Simulation summary

At the optB88-vdW//rev-vdW-DF2 level, cleavage of hydrogen from surface-bound AlHI<sub>2</sub>, with AlI<sub>2</sub> and H both staying adsorbed, on NiAl(100) terminated by aluminum (remark: this method puts whole depositions too far uphill; an adsorbate has partly split) shows a reaction energy (each species adsorbed separately) of -0.11 eV.

According to r2SCAN+rVV10//rev-vdW-DF2, the reaction CH3C(CH)CH3* → CH3CCH3* + CH* on Mo/Si-terminated tetragonal MoSi2(110) (remark: not checked against measurements) has a reaction energy (each species adsorbed separately) of -0.69 eV.

According to ωB97M-V//r2SCAN+rVV10 with a CCSD(T) cluster correction, the etch step (*O)2Si(OH)2 + H2O(g) → (*O)Si(OH)3 + *OH (H2O breaking the Si-O back bond) on a-SiO<sub>2</sub> surface, OH coverage 4.1 nm⁻² (at a site where one Si atom starts bonded to O at 1.60, O at 1.63, O at 1.64, O at 1.64 Å, 1.45 nm² cell) (remark: not checked against measurements; one patch of a glass that a learned potential made; one site of one small amorphous model; the surface is metastable, as it has a lower form) has a reaction energy (from the separated reactants to the product) of -0.24 eV.

At the r2SCAN+rVV10//rev-vdW-DF2 level, the dissociation of adsorbed MoO<sub>2</sub>NBr into adsorbed MoO<sub>2</sub>Br and N on Mo/N-terminated β-Mo<sub>2</sub>N(001) (remark: this method puts whole depositions too far uphill) shows a reaction energy (each species adsorbed separately) of -0.08 eV.

According to RPBE//rev-vdW-DF2, the reaction CH<sub>2</sub>CHCCCHCHC* + O* → CHCHCCCHCHC* + OH* on the Ir(100) surface (remark: not checked against measurements) has a reaction energy (each species adsorbed separately) of -0.27 eV.

At the r2SCAN+rVV10//rev-vdW-DF2 level, the reaction Al(CH3)F* → Al(CH3)* + F* on Al/Ru-terminated RuAl(110) (remark: this method puts whole depositions too far uphill; the slab's lower magnetic state isn't used) shows a reaction energy (each species adsorbed separately) of 0.60 eV.

According to RPBE//rev-vdW-DF2, the reaction NiCp(NO)* → Ni(Cp)* + NO* on Al-terminated Ni2Al3(10-11) (remark: this method puts whole depositions too far uphill) has a reaction energy (each species adsorbed separately) of -2.24 eV.

According to RPBE//rev-vdW-DF2, the reaction Al(N(CH3)2)3* → Al(N(CH3)2)2* + N(CH3)2* on Al/Cu-terminated η2-CuAl(001) (axes b < c < a) (remark: this method puts whole depositions too far uphill) has a reaction energy (each species adsorbed separately) of -0.16 eV.

At the r2SCAN+rVV10//rev-vdW-DF2 level, the elementary step AlH(CH<sub>3</sub>)I* → AlHI* + CH<sub>3</sub>* over Al/Cu-terminated CuAl<sub>2</sub>(101) (θ phase) (remark: this method puts whole depositions too far uphill) shows a reaction energy (each species adsorbed separately) of 0.26 eV.

At the rev-vdW-DF2 level, conversion of Hf(N(CH<sub>3</sub>)<sub>2</sub>)3(NH)* to Hf(N(CH<sub>3</sub>)<sub>2</sub>)3* + NH* on the Hf/N-terminated (100) facet of HfN (remark: this method puts whole depositions too far uphill) shows a reaction energy (each species adsorbed separately) of 1.92 eV.

At the r2SCAN+rVV10 level, the reaction Br* + H* → HBr(g) (recombinative desorption) at the two atoms of the upper terrace's last dimer (Ge-Br and Ge-H) on otherwise clean Si(001)-2×1 with rebonded SB steps (4.73 nm² cell) (remark: not checked against measurements; a structure isn't fully relaxed; the steps were kept buckled, though a level form with spins is lower in some methods) shows a reaction energy (to the separated products) of 2.12 eV.

According to r2SCAN+rVV10//rev-vdW-DF2, the reaction SiBrN(CH3)2* → SiN(CH3)2* + Br* on Si-terminated Mo5Si3(110) (remark: not checked against measurements) has a reaction energy (each species adsorbed separately) of -0.74 eV.

According to RPBE//r2SCAN+rVV10, the reaction O-H* + Si2Cl6 → O-Si(SiCl3)Cl2* + HCl (first ligand exchange; SiCl3 = trichlorosilyl) on hydroxylated anatase TiO<sub>2</sub>(001) with 4.7 terminal OH/nm² (1.28 nm² cell) (remark: not checked against measurements) has a reaction energy (from the separated reactants to the separated products, at the best site found) of 0.28 eV.

At the rev-vdW-DF2//r2SCAN+rVV10 level, the reaction H2O(g) → OH* + H* (dissociative adsorption) at the two atoms of one dimer (bare As and bare As) on clean InAs(001)-β2(2×4) (the dimer is a top one, 2.96 nm² cell) (remark: not checked against measurements) shows a reaction energy (from the separated reactants to the product) of 1.07 eV.

According to optB88-vdW//rev-vdW-DF2, the dissociation of adsorbed SiBr<sub>2</sub>CH<sub>3</sub> into adsorbed SiBrCH<sub>3</sub> and Br on Mo(110) (remark: not checked against measurements) has a reaction energy (each species adsorbed separately) of -1.87 eV.

At the r2SCAN+rVV10 level, the etch step (*C)2SiF2 + HF(g) + H2O(g) → (*C)SiF3 + *CH + H2O(g) (HF breaking the Si-C back bond, with H2O as the proton's relay; once the site has reacted with 1 HF) on H-covered 4H-SiC(0001) with one adatom bound to each topmost Si (0.98 nm² cell) (remark: not checked against measurements; on the hexagonally stacked one of this polytype's two terraces) shows a reaction energy (from the separated reactants to the separated products, at the best site found) of -0.97 eV.